barium vanadium oxide (Ba$_3$V$_2$O$_8$) in R-3m / phonons at Γ and the response to a field (r2SCAN) / static permittivity, as AMSET was given it: 19.4 / polar phonon's effective energy: 32 meV
copper cadmium gallium telluride (CuCd$_2$GaTe$_4$) in I-4, temperature: 300, bands: hse06, carriers: holes, doping: 19 / phonons at Γ and the response to a field (r2SCAN+rVV10) / static permittivity, as AMSET was given it: 12.0 / polar phonon's effective energy: 20 meV